Cu(001) on LaOBr(001) (matlockite structure) / r²SCAN+rVV10 (remark: this method failed a lab check: a work of adhesion's change between two substrates) / ideal work of separation (W_sep) 0.44 J m-2 / work of adhesion Wad (at most 2γ_metal) 0.44 J m-2 / contact angle 142 degrees
TmAu (110) on hexagonal GaN (11-20) / r²SCAN+rVV10 (remark: this method failed a lab check: work of separation) / separation work 2.22 J m-2
TiAl (110) on ZrAl3 (001) / r²SCAN+rVV10 / separation work 3.93 J m-2 / shortest nearest-neighbor distance across the interface 2.73 angstrom / work function of TiAl minus that of ZrAl3 -0.07 eV
Cu3Au (111) on a V-terminated A15-structured V3Si (001) substrate / r²SCAN+rVV10 / ideal work of separation (W_sep) 3.49 J m-2 / work of adhesion Wad (at most 2γ_metal) 3.26 J m-2 / contact angle 0 degrees / film–substrate separation 1.15 angstrom
Ca2Ge (100) on BaHfN2 (001) / r²SCAN+rVV10 / separation work 1.21 J m-2 / shortest nearest-neighbor distance across the interface 2.29 angstrom / interfacial dipole 1.57 eV
K3AuO (110) on CaSe (100) / r²SCAN+rVV10 / separation work 0.53 J m-2 / shortest nearest-neighbor distance across the interface 2.16 angstrom / interfacial dipole -3.10 eV
TbMg (111) on ZnV2O6 (201) / r²SCAN+rVV10 (remark: this method failed a lab check: work of separation) / separation work 5.00 J m-2
NiSi2 (110) on ErAs (100) / r²SCAN+rVV10 / separation work 1.12 J m-2 / shortest nearest-neighbor distance across the interface 2.66 angstrom / work function of NiSi2 minus that of ErAs 0.56 eV
Ru (0001) on a SiC (110) (zinc blende type) substrate / r²SCAN+rVV10 (remark: this method failed its lab check) / ideal work of separation (W_sep) 4.00 J m-2 / work of adhesion Wad (at most 2γ_metal) 4.00 J m-2 / contact angle 76 degrees
Pm-3m SrTiO3(100) on I4/mcm AgAuF4(100) / r²SCAN+rVV10 / separation work 0.97 J m-2 / shortest nearest-neighbor distance across the interface 2.32 angstrom
R-3c Ga2O3(10-11) on P42/mnm MnF2(100) / r²SCAN+rVV10 / separation work 0.76 J m-2 / shortest nearest-neighbor distance across the interface 1.94 angstrom / interfacial dipole 0.53 eV
Cu3Au (111) on a rhombohedral trifluoride-structured AlF3 (11−20) substrate / r²SCAN+rVV10 (remark: this method failed a lab check: a work of adhesion's change between two substrates) / ideal work of separation (W_sep) 0.28 J m-2 / work of adhesion Wad (at most 2γ_metal) 0.28 J m-2 / contact angle 146 degrees
K(110) on HfSi(210) (FeB structure) / r²SCAN+rVV10 / ideal work of separation (W_sep) 0.88 J m-2 / contact angle 0 degrees / film–substrate separation 2.60 angstrom
Ta (110) on a Pd-terminated delafossite-structured PdCoO2 (0001) substrate / r²SCAN+rVV10 (remark: this method failed its lab check) / ideal work of separation (W_sep) 6.33 J m-2 / work of adhesion Wad (at most 2γ_metal) 5.72 J m-2 / contact angle 0 degrees
Er2O2Se (0001) on PdSe (100) / r²SCAN+rVV10 / separation work 0.75 J m-2 / shortest nearest-neighbor distance across the interface 2.09 angstrom / interfacial dipole -1.09 eV
Cd (0001) on a FeB-structured HfSi (111) substrate / r²SCAN+rVV10 / ideal work of separation (W_sep) 1.43 J m-2 / work of adhesion Wad (at most 2γ_metal) 0.92 J m-2 / contact angle 0 degrees / film–substrate separation 1.83 angstrom